{"compound": "Ga5AlAs6", "space_group": "P31m", "method": "DFT-r2SCAN", "cell parameter a [Å]": 6.921, "lattice parameter c [Å]": 6.588, "mass density [g/cm^3]": 5.013, "mean distance to the closest neighbouring atom [Å]": 2.452}
{"compound": "pyrochlore Lu2V2O7", "system": "at 9 GPa", "method": "DFT-HSE06", "remark": "doubtful", "calculated band gap [eV]": 2.05}
{"compound": "orthorhombic TaMoPt2", "space_group": "Pmmm", "method": "DFT-r2SCAN", "V/N [Å^3/atom]": 15.6}
{"compound": "hexagonal CoSiN2", "space_group": "P63/mmc", "system": "same cell size and shape as CoCN2", "method": "DFT-r2SCAN", "mean distance to the closest neighbouring atom [Å]": 1.648, "⟨d⟩ from the Si site to its 2 NNs [Å]": 1.576}